Calculated properties

Within PBEsol+D3(BJ), trigonal Sn₃Cu₂Ag₇ [P3m1, no. 156] is found to have a near-Fermi-level density of states (DOS, window half-width ≈ 0.4 eV) of 0.323 states/eV per atom.
Within PBEsol+U, AuCu3-type Tl₃Y (at the lattice parameters of UTl₃) is found to have a near-Fermi-level density of states (DOS, window half-width ≈ 0.4 eV) of 0.506 states/eV per atom.
Within BEEF-vdW, orthorhombic Co₁₂MoTaTi₂ [Fmm2, no. 42] is found to have a near-Fermi-level density of states (DOS, window half-width ≈ 0.4 eV) of 1.196 states/eV per atom, a spin polarisation near the Fermi level of -31.23 % and a maximum local spin moment of 0.862 Bohr magnetons.
Within r²SCAN, Co4SiGe [Pmn21] is found to have a near-Fermi-level density of states (DOS, window half-width ≈ 0.4 eV) of 0.709 states/eV per atom, a spin polarisation near the Fermi level of -40.09 %, a Hill shear modulus of 101.2 GPa, a Young's modulus (Voigt–Reuss–Hill average) of 262.7 GPa, a maximum local spin moment of 1.155 Bohr magnetons and a Poisson's ratio (Voigt–Reuss–Hill average) of 0.298.
TaNbCN [P21/m] was studied in PBEsol, where its near-Fermi-level density of states (DOS, window half-width ≈ 0.4 eV) equals 0.321 states/eV per atom and its ΔE vs. C2/m order equals -1.035 meV atom⁻¹.
tetragonal Cu₆Ca₂P₅ [I4/mmm, no. 139] (-2.4% biaxial (001) strain at constant perpendicular cell length) was studied in r²SCAN, where its near-Fermi-level density of states (DOS, window half-width ≈ 0.4 eV) equals 0.182 states/eV per atom, its strain energy per atom equals 14.42 meV atom⁻¹ and its average in-plane stress (tensile positive) equals -6.430 GPa.
hexagonal Sn₂InFe₃ [P6/mmm, no. 191] was studied in r²SCAN, where its near-Fermi-level density of states (DOS, window half-width ≈ 0.4 eV) equals 0.418 states/eV per atom and its maximum local spin moment equals 2.381 Bohr magnetons.
Within r²SCAN+SOC, tetragonal Fe₂WNb₃ [P4/mmm, no. 123] (in the ferromagnetic phase) is found to have a near-Fermi-level density of states (DOS, window half-width ≈ 0.4 eV) of 0.785 states/eV per atom, a maximum local spin moment of 2.135 Bohr magnetons and a maximum absolute m_orb over all atomic sites of 0.057 Bohr magnetons.
Within HSE06, tetragonal GaInAs₂ [P4/mmm, no. 123] is found to have a near-Fermi-level density of states (DOS, window half-width ≈ 0.4 eV) of 0.459 states/eV per atom.
trigonal Sn₃Ta₂S₆Se₄ [P3m1, no. 156] (at 1.5 GPa) was studied in r²SCAN+rVV10, where its near-Fermi-level density of states (DOS, window half-width ≈ 0.4 eV) equals 0.256 states/eV per atom.
orthorhombic Al₇Co₅ [Amm2, no. 38] was studied in GAM, where its near-Fermi-level density of states (DOS, window half-width ≈ 0.4 eV) equals 0.852 states/eV per atom, its spin polarisation near the Fermi level equals -43.23 % and its maximum local spin moment equals 1.194 Bohr magnetons.
Within LDA, Co3Ni3Ge2Si4 [Pm] (at 16 GPa) (remark: doubtful: the average over energy may be far from the value at the Fermi level itself, and can even change the other way) is found to have a near-Fermi-level density of states (DOS, window half-width ≈ 0.4 eV) of 0.457 states/eV per atom.